Simulation summary

When an O atom (bonded to 1 Ga and 2 Zn; 2.54 Å from the defect) at interstitial H (charge -1; as H on metal; nearest metals Zn at 1.6 Å, Zn at 2.2 Å, Zn at 2.4 Å, Zn at 2.8 Å and Ga at 2.8 Å) in a-GaZnO (Ga:Zn = 1:1) is calculated with r2SCAN (remark: not checked against measurements; a learned potential made the glass; usually not the lowest form at this charge; includes a lasting rearrangement of the glass; without the cell's charged background, about 0.2 eV higher per unit of positive charge; with the core hole its sign may differ), the initial-state O 1s binding-energy shift (relative to its element's mean in the defect-free film) is -0.46 eV and the initial-state O 1s binding-energy shift (relative to the same atom without the defect) is -0.13 eV.
We ran r2SCAN on an O atom (bonded to 3 Ga; 3.36 Å from the defect) at interstitial H (charge +1; as a hydroxyl; nearest metals Ga at 2.5 Å, Ga at 2.5 Å, Ga at 2.8 Å, Ga at 2.9 Å and Ga at 3.2 Å) in Ga2O3 (amorphous) (remark: not checked against measurements; a learned potential made the glass; includes a lasting rearrangement of the glass; without the cell's charged background, about 0.2 eV higher per unit of positive charge; with the core hole its sign may differ) and found that its initial-state O 1s binding-energy shift (relative to its element's mean in the defect-free film) is 0.61 eV and its initial-state O 1s binding-energy shift (relative to the same atom without the defect) is 0.10 eV.
We ran r2SCAN on an O atom (bonded to 2 Ga and 2 Zn; 2.85 Å from the defect) at an O vacancy with one H 2.9 Å away (charge -1; as H on metal; the missing O was bonded to 3 Ga; the metals nearest to the vacant site are Ga at 1.5 Å, Ga at 1.6 Å, Ga at 2.1 Å, Ga at 3.1 Å and Ga at 3.5 Å) in a-GaZnO (Ga:Zn = 5:1) (remark: not checked against measurements; a learned potential made the glass; metals trap two of the electrons; without the cell's charged background, about 0.2 eV higher per unit of positive charge; with the core hole its sign may differ) and found that its initial-state O 1s binding-energy shift (relative to its element's mean in the defect-free film) is -0.13 eV and its initial-state O 1s binding-energy shift (relative to the same atom without the defect) is -0.07 eV.
We ran r2SCAN on an O atom (neighbours Ga at 1.90 Å (which has 4 O), Zn at 1.91 Å (4 O), In at 2.13 Å (6 O), Ga at 2.25 Å (5 O)) in amorphous phase of In-Ga-Zn-O with 5:1:3 cation stoichiometry (defect-free, quenched sample 6) (remark: not checked against measurements; a learned potential made the glass) and found that its initial-state O 1s binding-energy shift (relative to its element's mean in the defect-free film) is -0.16 eV.
We ran r2SCAN on an O atom (bonded to 3 In and 1 Zn; 3.14 Å from the defect) at an O vacancy holding one H (charge +1; as H on metal; the missing O was bonded to 2 In and 2 Zn; nearest metals Zn at 2.0 Å, In at 2.1 Å, In at 2.1 Å, Ga at 3.7 Å and Ga at 3.7 Å) in amorphous phase of In-Ga-Zn-O with 5:1:6 cation stoichiometry (remark: not checked against measurements; a learned potential made the glass; includes a lasting rearrangement of the glass; without the cell's charged background, about 0.2 eV higher per unit of positive charge; with the core hole its sign may differ) and found that its initial-state O 1s binding-energy shift (relative to its element's mean in the defect-free film) is 0.31 eV and its initial-state O 1s binding-energy shift (relative to the same atom without the defect) is -0.05 eV.
We ran r2SCAN on an O atom (bonded to 1 Ga and 3 Zn; to 4 Zn without the defect; 3.75 Å from the defect) at interstitial H (charge +1; as a hydroxyl; nearest metals Zn at 2.3 Å, Zn at 2.4 Å, Ga at 2.6 Å, Zn at 2.7 Å and Zn at 3.1 Å) in a-GaZnO (Ga:Zn = 1:2) (remark: not checked against measurements; a learned potential made the glass; includes a lasting rearrangement of the glass; without the cell's charged background, about 0.2 eV higher per unit of positive charge; with the core hole its sign may differ) and found that its initial-state O 1s binding-energy shift (relative to its element's mean in the defect-free film) is 0.50 eV and its initial-state O 1s binding-energy shift (relative to the same atom without the defect) is 0.40 eV.
We ran r2SCAN on an O atom (bonded to 4 Zn; to 5 Zn without the defect; 1.98 Å from the defect) at an O vacancy (charge +2; the missing O was bonded to 4 Zn; nearest metals Zn at 2.0 Å, Zn at 2.2 Å, Zn at 2.6 Å, Zn at 2.9 Å and Zn at 3.3 Å) in amorphous Ga-Zn oxide (Ga:Zn = 1:5) (remark: not checked against measurements; a learned potential made the glass; without the cell's charged background, about 0.2 eV higher per unit of positive charge; with the core hole its sign may differ) and found that its initial-state O 1s binding-energy shift (relative to its element's mean in the defect-free film) is 0.27 eV and its initial-state O 1s binding-energy shift (relative to the same atom without the defect) is 0.40 eV.
We ran r2SCAN on an O atom (bonded to 1 Ga and 3 Zn; 3.05 Å from the defect) at an O vacancy holding one H (charge +1; as H on metal; the missing O was bonded to 1 In and 3 Zn; nearest metals Zn at 1.8 Å, Zn at 1.8 Å, Zn at 2.0 Å, In at 2.4 Å and Ga at 3.6 Å) in amorphous phase of In-Ga-Zn-O with 1:1:4 cation stoichiometry (remark: not checked against measurements; a learned potential made the glass; without the cell's charged background, about 0.2 eV higher per unit of positive charge; with the core hole its sign may differ) and found that its initial-state O 1s binding-energy shift (relative to its element's mean in the defect-free film) is 0.38 eV and its initial-state O 1s binding-energy shift (relative to the same atom without the defect) is 0.06 eV.
When an O atom (neighbours Zn at 1.95 Å (which has 4 O), Zn at 1.98 Å (4 O), Zn at 1.98 Å (4 O), Zn at 2.04 Å (4 O)) in amorphous phase of In-Ga-Zn-O with 2:1:3 cation stoichiometry (defect-free, quenched sample 4) is calculated with r2SCAN (remark: not checked against measurements; a learned potential made the glass), the initial-state O 1s binding-energy shift (relative to its element's mean in the defect-free film) is 0.06 eV.
When an O atom (bonded to 4 Ga; 3.18 Å from the defect) at an O vacancy (charge +2; the missing O was bonded to 1 In and 2 Ga; nearest metals In at 2.4 Å, Ga at 2.9 Å, In at 3.3 Å, Ga at 3.4 Å and Ga at 3.5 Å) in amorphous In-Ga oxide (In:Ga = 1:1) is calculated with r2SCAN (remark: not checked against measurements; a learned potential made the glass; includes a lasting rearrangement of the glass; without the cell's charged background, about 0.2 eV higher per unit of positive charge; with the core hole its sign may differ), the initial-state O 1s binding-energy shift (relative to its element's mean in the defect-free film) is 0.31 eV and the initial-state O 1s binding-energy shift (relative to the same atom without the defect) is -0.25 eV.
We ran r2SCAN on an O atom (bonded to 4 In; 2.74 Å from the defect) at interstitial H (charge -1; as H on metal; nearest metals In at 1.9 Å, In at 2.7 Å, In at 2.9 Å, In at 3.1 Å and In at 3.2 Å) in In2O3 (amorphous) (remark: not checked against measurements; a learned potential made the glass; usually not the lowest form at this charge; without the cell's charged background, about 0.2 eV higher per unit of positive charge; with the core hole its sign may differ) and found that its initial-state O 1s binding-energy shift (relative to its element's mean in the defect-free film) is 0.04 eV and its initial-state O 1s binding-energy shift (relative to the same atom without the defect) is -0.26 eV.
We ran r2SCAN on an O atom (bonded to 1 In, 1 Ga and 1 Zn; 3.41 Å from the defect) at an O vacancy (charge 0; the missing O was bonded to 2 In and 1 Ga; nearest metals Ga at 1.6 Å, In at 1.8 Å, In at 2.5 Å, In at 3.3 Å and In at 3.5 Å) in amorphous phase of In-Ga-Zn-O with 4:1:1 cation stoichiometry (remark: not checked against measurements; a learned potential made the glass; with the core hole its sign may differ) and found that its initial-state O 1s binding-energy shift (relative to its element's mean in the defect-free film) is -0.12 eV and its initial-state O 1s binding-energy shift (relative to the same atom without the defect) is 0.23 eV.
We ran r2SCAN on an O atom (neighbours Ga at 1.81 Å (which has 4 O), Ga at 1.82 Å (4 O), Zn at 2.03 Å (5 O)) in amorphous phase of In-Ga-Zn-O with 1:4:1 cation stoichiometry (defect-free, quenched sample 3) (remark: not checked against measurements; a learned potential made the glass) and found that its initial-state O 1s binding-energy shift (relative to its element's mean in the defect-free film) is 0.04 eV.
When an O atom (bonded to 3 Ga; 3.63 Å from the defect) at interstitial H (charge +1; as a hydroxyl; nearest metals Ga at 2.4 Å, Ga at 2.6 Å, Zn at 2.6 Å, Ga at 2.6 Å and Zn at 3.2 Å) in a-GaZnO (Ga:Zn = 2:1) is calculated with r2SCAN (remark: not checked against measurements; a learned potential made the glass; without the cell's charged background, about 0.2 eV higher per unit of positive charge; with the core hole its sign may differ), the initial-state O 1s binding-energy shift (relative to its element's mean in the defect-free film) is 0.17 eV and the initial-state O 1s binding-energy shift (relative to the same atom without the defect) is 0.19 eV.
We ran r2SCAN on an O atom (bonded to 4 In; 3.68 Å from the defect) at interstitial H (charge +1; as a hydroxyl; nearest metals In at 2.8 Å, Zn at 2.8 Å, In at 2.9 Å, Ga at 3.4 Å and In at 3.7 Å) in amorphous In-Ga-Zn oxide (In:Ga:Zn = 10:1:1) (remark: not checked against measurements; a learned potential made the glass; includes a lasting rearrangement of the glass; without the cell's charged background, about 0.2 eV higher per unit of positive charge; with the core hole its sign may differ) and found that its initial-state O 1s binding-energy shift (relative to its element's mean in the defect-free film) is -0.29 eV and its initial-state O 1s binding-energy shift (relative to the same atom without the defect) is -0.10 eV.
We ran r2SCAN on an O atom (bonded to 1 In and 2 Ga; 3.41 Å from the defect) at an O vacancy (charge 0; the missing O was bonded to 1 In, 2 Ga and 1 Zn; nearest metals In at 1.6 Å, Ga at 1.7 Å, Ga at 2.3 Å, Zn at 2.8 Å and Ga at 3.4 Å) in amorphous phase of In-Ga-Zn-O with 2:3:1 cation stoichiometry (remark: not checked against measurements; a learned potential made the glass; with the core hole its sign may differ) and found that its initial-state O 1s binding-energy shift (relative to its element's mean in the defect-free film) is -0.17 eV and its initial-state O 1s binding-energy shift (relative to the same atom without the defect) is -0.10 eV.
We ran r2SCAN on an O atom (bonded to 2 In and 1 Ga; 3.46 Å from the defect) at interstitial H (charge -1; as a hydroxyl; nearest metals Ga at 2.4 Å, Ga at 2.6 Å, In at 2.6 Å, Ga at 2.7 Å and In at 3.0 Å) in a-InGaO (In:Ga = 1:2) (remark: not checked against measurements; a learned potential made the glass; metals trap two of the electrons, and in HSE06 such forms are almost never as stable as charge +1; without the cell's charged background, about 0.2 eV higher per unit of positive charge; with the core hole its sign may differ) and found that its initial-state O 1s binding-energy shift (relative to its element's mean in the defect-free film) is 0.15 eV and its initial-state O 1s binding-energy shift (relative to the same atom without the defect) is -0.12 eV.
When an O atom (bonded to 2 In and 1 Zn; 3.86 Å from the defect) at an O vacancy (charge 0; the missing O was bonded to 3 In and 1 Zn; nearest metals In at 2.0 Å, In at 2.2 Å, In at 2.5 Å, Zn at 3.3 Å and In at 3.5 Å) in a-InZnO (In:Zn = 5:1) is calculated with r2SCAN (remark: not checked against measurements; a learned potential made the glass; it may ionize in a larger cell; with the core hole its sign may differ), the initial-state O 1s binding-energy shift (relative to its element's mean in the defect-free film) is 0.09 eV and the initial-state O 1s binding-energy shift (relative to the same atom without the defect) is -0.14 eV.
When an O atom (bonded to 1 Ga and 2 Zn; to 1 In, 1 Ga and 2 Zn without the defect; 2.84 Å from the defect) at an O vacancy holding one H (charge -1; as H on metal; the missing O was bonded to 1 In, 1 Ga and 2 Zn; nearest metals Ga at 1.8 Å, Zn at 2.1 Å, In at 2.4 Å, Zn at 2.7 Å and Ga at 3.2 Å) in amorphous In-Ga-Zn oxide (In:Ga:Zn = 3:2:1) is calculated with r2SCAN (remark: not checked against measurements; a learned potential made the glass; it may ionize in a larger cell; metals trap two of the electrons, and in HSE06 such forms are almost never as stable as charge +1; without the cell's charged background, about 0.2 eV higher per unit of positive charge; with the core hole its sign may differ), the initial-state O 1s binding-energy shift (relative to its element's mean in the defect-free film) is -0.59 eV and the initial-state O 1s binding-energy shift (relative to the same atom without the defect) is -0.03 eV.
When an O atom (bonded to 2 In and 2 Ga; to 1 In and 2 Ga without the defect; 3.97 Å from the defect) at an O vacancy with one H 3.7 Å away (charge -1; as H on metal; the missing O was bonded to 2 In and 1 Ga; the metals nearest to the vacant site are In at 2.0 Å, In at 2.0 Å, In at 3.4 Å, In at 3.4 Å and In at 3.5 Å) in amorphous In-Ga oxide (In:Ga = 3:1) is calculated with r2SCAN (remark: not checked against measurements; a learned potential made the glass; metals trap two of the electrons, and in HSE06 such forms are almost never as stable as charge +1; without the cell's charged background, about 0.2 eV higher per unit of positive charge; with the core hole its sign may differ), the initial-state O 1s binding-energy shift (relative to its element's mean in the defect-free film) is -0.10 eV and the initial-state O 1s binding-energy shift (relative to the same atom without the defect) is -0.31 eV.
We ran r2SCAN on an O atom (bonded to 2 Ga and 1 Zn; 3.43 Å from the defect) at an O vacancy (charge +2; the missing O was bonded to 1 In, 1 Ga and 2 Zn; nearest metals Ga at 1.9 Å, Zn at 2.3 Å, Zn at 2.3 Å, In at 2.8 Å and Zn at 3.4 Å) in amorphous In-Ga-Zn oxide (In:Ga:Zn = 1:3:2) (remark: not checked against measurements; a learned potential made the glass; without the cell's charged background, about 0.2 eV higher per unit of positive charge; with the core hole its sign may differ) and found that its initial-state O 1s binding-energy shift (relative to its element's mean in the defect-free film) is 0.32 eV and its initial-state O 1s binding-energy shift (relative to the same atom without the defect) is 0.08 eV.
We ran r2SCAN on an O atom (bonded to 2 In and 2 Zn; 3.50 Å from the defect) at interstitial H (charge +1; as a hydroxyl; nearest metals Zn at 2.3 Å, In at 2.6 Å, In at 2.7 Å, In at 2.7 Å and In at 2.8 Å) in a-InZnO (In:Zn = 2:1) (remark: not checked against measurements; a learned potential made the glass; the structure isn't a minimum in HSE06; without the cell's charged background, about 0.2 eV higher per unit of positive charge; with the core hole its sign may differ) and found that its initial-state O 1s binding-energy shift (relative to its element's mean in the defect-free film) is 0.34 eV and its initial-state O 1s binding-energy shift (relative to the same atom without the defect) is 0.04 eV.
When an O atom (bonded to 1 In and 2 Ga; to 2 In and 2 Ga without the defect; 2.84 Å from the defect) at an O vacancy (charge +2; the missing O was bonded to 2 In and 1 Zn; nearest metals In at 2.3 Å, Zn at 2.6 Å, Zn at 2.8 Å, In at 2.9 Å and Zn at 3.2 Å) in amorphous phase of In-Ga-Zn-O with 2:1:2 cation stoichiometry is calculated with r2SCAN (remark: not checked against measurements; a learned potential made the glass; without the cell's charged background, about 0.2 eV higher per unit of positive charge; with the core hole its sign may differ), the initial-state O 1s binding-energy shift (relative to its element's mean in the defect-free film) is 1.05 eV and the initial-state O 1s binding-energy shift (relative to the same atom without the defect) is 0.26 eV.
We ran r2SCAN on an O atom (of a hydroxyl; neighbours Ga at 2.02 Å (which has 5 O), Ga at 2.03 Å (5 O); H at 0.973 Å; 0.97 Å from the defect) at interstitial H (charge -1; as a hydroxyl; nearest metals Ga at 2.3 Å, Ga at 2.5 Å, Ga at 2.6 Å, Ga at 2.7 Å and Ga at 2.9 Å) in a-InGaO (In:Ga = 1:5) (remark: not checked against measurements; a learned potential made the glass; metals trap two of the electrons, and in HSE06 such forms are almost never as stable as charge +1; includes a lasting rearrangement of the glass; without the cell's charged background, about 0.2 eV higher per unit of positive charge; with the core hole its sign may differ) and found that its initial-state O 1s binding-energy shift (relative to its element's mean in the defect-free film) is 0.17 eV and its initial-state O 1s binding-energy shift (relative to the same atom without the defect) is 0.38 eV.
We ran r2SCAN on an O atom (bonded to 2 In and 2 Zn; 3.17 Å from the defect) at interstitial H (charge +1; as a hydroxyl; nearest metals In at 2.4 Å, Zn at 2.5 Å, Zn at 2.6 Å, In at 2.6 Å and In at 2.6 Å) in amorphous phase of In-Ga-Zn-O with 3:1:1 cation stoichiometry (remark: not checked against measurements; a learned potential made the glass; without the cell's charged background, about 0.2 eV higher per unit of positive charge; with the core hole its sign may differ) and found that its initial-state O 1s binding-energy shift (relative to its element's mean in the defect-free film) is -0.28 eV and its initial-state O 1s binding-energy shift (relative to the same atom without the defect) is 0.00 eV.
When an O atom (bonded to 1 In, 1 Ga and 1 Zn; 2.84 Å from the defect) at an O vacancy holding one H (charge -1; as H on metal; the missing O was bonded to 1 In and 2 Zn; nearest metals Zn at 1.8 Å, Zn at 2.0 Å, In at 2.1 Å, In at 3.3 Å and Ga at 3.4 Å) in amorphous phase of In-Ga-Zn-O with 3:1:2 cation stoichiometry is calculated with r2SCAN (remark: not checked against measurements; a learned potential made the glass; it may ionize in a larger cell; metals trap two of the electrons, and in HSE06 such forms are almost never as stable as charge +1; without the cell's charged background, about 0.2 eV higher per unit of positive charge; with the core hole its sign may differ), the initial-state O 1s binding-energy shift (relative to its element's mean in the defect-free film) is -0.01 eV and the initial-state O 1s binding-energy shift (relative to the same atom without the defect) is 0.05 eV.
When an O atom (bonded to 2 In and 2 Zn; 3.29 Å from the defect) at an O vacancy holding two H (charge +2; as one H on metal and a hydroxyl; the missing O was bonded to 1 In and 3 Zn; nearest metals Zn at 1.9 Å, Zn at 2.0 Å, In at 2.2 Å, Zn at 2.2 Å and Zn at 2.8 Å) in a-InZnO (In:Zn = 1:2) is calculated with r2SCAN (remark: not checked against measurements; a learned potential made the glass; without the cell's charged background, about 0.2 eV higher per unit of positive charge; with the core hole its sign may differ), the initial-state O 1s binding-energy shift (relative to its element's mean in the defect-free film) is 0.67 eV and the initial-state O 1s binding-energy shift (relative to the same atom without the defect) is 0.38 eV.
We ran r2SCAN on an O atom (neighbours Zn at 1.91 Å (which has 4 O), Zn at 1.93 Å (4 O), Zn at 1.93 Å (4 O), Zn at 2.46 Å (5 O); 3.02 Å from the defect) at interstitial H (charge -1; as H on metal; nearest metals Zn at 1.6 Å, Zn at 1.7 Å, Zn at 2.8 Å, Zn at 3.1 Å and Zn at 3.2 Å) in a-InZnO (In:Zn = 1:3) (remark: not checked against measurements; a learned potential made the glass; usually not the lowest form at this charge; includes a lasting rearrangement of the glass; without the cell's charged background, about 0.2 eV higher per unit of positive charge; with the core hole its sign may differ) and found that its initial-state O 1s binding-energy shift (relative to its element's mean in the defect-free film) is -0.27 eV and its initial-state O 1s binding-energy shift (relative to the same atom without the defect) is -0.83 eV.
We ran r2SCAN on an O atom (bonded to 2 Ga and 1 Zn; 3.48 Å from the defect) at an O vacancy (charge +2; the missing O was bonded to 1 In, 1 Ga and 1 Zn; nearest metals Zn at 1.8 Å, In at 2.3 Å, Ga at 2.5 Å, Ga at 3.5 Å and In at 4.0 Å) in a-InGaZnO4 (low density, 5.24 g/cc) (remark: not checked against measurements; a learned potential made the glass; includes a lasting rearrangement of the glass; without the cell's charged background, about 0.2 eV higher per unit of positive charge; with the core hole its sign may differ) and found that its initial-state O 1s binding-energy shift (relative to its element's mean in the defect-free film) is 0.48 eV and its initial-state O 1s binding-energy shift (relative to the same atom without the defect) is 0.16 eV.
When an O atom (neighbours In at 2.05 Å (which has 6 O), In at 2.12 Å (6 O), In at 2.17 Å (6 O), In at 2.65 Å (5 O); 2.75 Å from the defect) at an O vacancy (charge 0; the missing O was bonded to 2 In and 1 Ga; nearest metals In at 1.6 Å, Ga at 1.7 Å, In at 2.6 Å, In at 3.3 Å and In at 3.6 Å) in a-InGaO (In:Ga = 2:1) is calculated with r2SCAN (remark: not checked against measurements; a learned potential made the glass; with the core hole its sign may differ), the initial-state O 1s binding-energy shift (relative to its element's mean in the defect-free film) is -0.04 eV and the initial-state O 1s binding-energy shift (relative to the same atom without the defect) is 0.35 eV.
When an O atom (bonded to 2 Ga and 1 Zn; 2.88 Å from the defect) at an O vacancy (charge +2; the missing O was bonded to 1 In and 2 Ga; nearest metals Ga at 1.8 Å, In at 2.4 Å, Ga at 2.7 Å, Ga at 3.2 Å and In at 3.6 Å) in amorphous In-Ga-Zn oxide (In:Ga:Zn = 1:1:2) is calculated with r2SCAN (remark: not checked against measurements; a learned potential made the glass; without the cell's charged background, about 0.2 eV higher per unit of positive charge; with the core hole its sign may differ), the initial-state O 1s binding-energy shift (relative to its element's mean in the defect-free film) is 0.06 eV and the initial-state O 1s binding-energy shift (relative to the same atom without the defect) is 0.00 eV.
When an O atom (bonded to 3 In and 1 Zn; 3.06 Å from the defect) at an O vacancy (charge 0; the missing O was bonded to 2 In and 2 Zn; nearest metals Zn at 1.8 Å, In at 1.9 Å, Zn at 2.1 Å, In at 2.4 Å and Ga at 3.4 Å) in amorphous phase of In-Ga-Zn-O with 4:2:3 cation stoichiometry is calculated with r2SCAN (remark: not checked against measurements; a learned potential made the glass; with the core hole its sign may differ), the initial-state O 1s binding-energy shift (relative to its element's mean in the defect-free film) is -0.18 eV and the initial-state O 1s binding-energy shift (relative to the same atom without the defect) is 0.36 eV.